Computed values

1. Ir3Co4Rh [P4mm], at 3 GPa: PBEsol DOS near EF (about ±0.2 eV) 1.256 states/eV per atom, spin polarization near the Fermi level -13.40 %, largest on-site spin moment 1.647 Bohr magnetons
2. Ti2ZnN [P63/mmc], -1% biaxial strain in the (0001) plane: vdW-DF-cx DOS near EF (about ±0.2 eV) 0.588 states/eV per atom
3. ZnRuBa2N [P4/mmm]: r2SCAN+SOC DOS near EF (about ±0.2 eV) 0.525 states/eV per atom
4. cubic perovskite VCaO3: HSE06 DOS near EF (about ±0.2 eV) 0.193 states/eV per atom, spin polarization near the Fermi level 100 %, largest on-site spin moment 0.885 Bohr magnetons
5. AgSc2CSn [P4/mmm], on the lattice of MgSc2CSn: r2SCAN DOS near EF (about ±0.2 eV) 0.372 states/eV per atom, arithmetic mean of the Voigt and Reuss shear moduli 57.13 GPa, Young's modulus (Voigt–Reuss–Hill average) 144.4 GPa, elastic tensor component C11 196.6 GPa, elastic tensor component C12 48.96 GPa, elastic tensor component C13 59.09 GPa
6. W3VN5 [Cm]: PBEsol DOS near EF (about ±0.2 eV) 0.445 states/eV per atom
7. InMn2Ta [P4/mmm]: HSE06 DOS near EF (about ±0.2 eV) 0.249 states/eV per atom, spin polarization near the Fermi level -30.72 %, largest on-site spin moment 3.523 Bohr magnetons
8. Ag5Ti2 [R-3m]: r2SCAN DOS near EF (about ±0.2 eV) 0.529 states/eV per atom
9. Pt4SiGe3 [Pmm2], on the lattice of Sn4SiGe3: PBEsol DOS near EF (about ±0.2 eV) 0.925 states/eV per atom
10. Al2Li3PdZr2 [P3m1], on the lattice of Zr2PdCu3Al2: LDA DOS near EF (about ±0.2 eV) 0.683 states/eV per atom
11. HfNi2Si2 [I4/mmm]: LDA DOS near EF (about ±0.2 eV) 0.509 states/eV per atom
12. Ti2ZrSe6 [P-31m]: MS-PBEl DOS near EF (about ±0.2 eV) 0.141 states/eV per atom